Calculated properties

Task: estimate the DFT (r2SCAN) result for the (010) face of LiCdTiNbO6 (Pc).
Answer: surface energy 0.91 J/m2

Q: What does DFT (r2SCAN) give for ScMg7N2 (P-3m1)?
A: The density is 2.23 g/cm³, the energy above competing phases is 45 meV/atom, the cohesive energy is 3.18 eV/atom and the states at Fermi level is 0.19 per eV per atom.

Q: What does DFT (r2SCAN) give for In3Se2S2 (C2/m)?
A: The bulk modulus is 49 GPa.

Task: estimate the DFT (r2SCAN) result for VGe (Cmcm) (non-spin-polarized).
Answer: formation energy -0.01 eV/atom

Task: estimate the DFT (r2SCAN) result for Fe3Ru3Al4Si6 (P-4n2).
Answer: formation energy -0.47 eV/atom

Q: What does r2SCAN+rVV10 give for In2GeTe (I-42d)?
A: The lattice thermal conductivity along a at 300 K by the Boltzmann equation in r2SCAN is 5.63 W/(m K), the lattice thermal conductivity along b at 300 K by the Boltzmann equation in r2SCAN is 5.63 W/(m K), the lattice thermal conductivity along c at 300 K by the Boltzmann equation in r2SCAN is 4.90 W/(m K), the free path beyond which half of the heat is carried at 300 K by the Boltzmann equation in r2SCAN is 96.4 nm, the mean lattice thermal conductivity with one isotope of each element at 300 K by the Boltzmann equation in r2SCAN is 5.45 W/(m K) and the share of the heat-carrying phonons' scattering that is by four-phonon collisions at 300 K by the Boltzmann equation in r2SCAN is 22.6 %.

Task: estimate the r2SCAN+rVV10 result for Rb10Ag3O4 (R-3m).
Answer: net magnetic moment 0.00 μB/atom

Task: estimate the DFT (r2SCAN) result for MgAl2SiP4 (Pmn21).
Answer: net magnetic moment 0.00 μB/atom

Task: estimate the HSE06+D3 result for AgAlP2S6 (P2/c).
Answer: calculated least direct gap 3.11 eV, density 3.31 g/cm³ and energy above competing phases 5 meV/atom

Q: What does DFT-PBEsol give for Ti3Cr2Ge3 (P63/mcm)?
A: The net magnetic moment is 0.00 μB/atom.

Task: estimate the DFT (r2SCAN) result for the (201) face of MgAl4Te7 (C2).
Answer: surface energy 0.39 J/m2

Task: estimate the r2SCAN+rVV10 result for Te7S (P3221).
Answer: density 5.73 g/cm³, energy above competing phases 36 meV/atom and cohesive energy 2.54 eV/atom